DFT results

Q: What does r2SCAN meta-GGA give for GaIr₂BaGe (I4mm, no. 107)?
A: The occupation n_4p per Ga atom is 2.4, the mean energy of the filled gallium 4p states measured from the Fermi level is -2.93 eV, the occupation n_4s per Ge atom is 1.5, the mean energy of the filled germanium 4s states measured from the Fermi level is -9.04 eV, the occupation n_4p per Ge atom is 3.0 and the mean energy of the filled germanium 4p states measured from the Fermi level is -3.49 eV.

Q: What does r2SCAN meta-GGA give for Pt₅Fe₂Ge (Pbam, no. 55)?
A: The occupation n_3d per Fe atom is 6.4, the mean energy of the filled iron 3d states measured from the Fermi level is -3.82 eV, the occupation n_5d per Pt atom is 9.0, the mean energy of the filled platinum 5d states measured from the Fermi level is -4.01 eV, the occupation n_4s per Ge atom is 1.4 and the mean energy of the filled germanium 4s states measured from the Fermi level is -10.37 eV.

Q: What does r2SCAN+U give for Ce3TaO6Br3 (P63/m)?
A: The occupation n_5d per Ce atom is 1.3, the mean energy of the filled cerium 5d states measured from the Fermi level is -4.01 eV, the occupation n_4f per Ce atom is 1.0, the mean energy of the filled cerium 4f states measured from the Fermi level is -0.86 eV, the occupation n_5d per Ta atom is 2.3 and the mean energy of the filled tantalum 5d states measured from the Fermi level is -5.13 eV.

Task: estimate the r2SCAN meta-GGA result for ZrRhGa5 (P4/mmm).
Answer: occupation n_4p per Ga atom 2.0 and mean energy of the filled gallium 4p states measured from the Fermi level -4.19 eV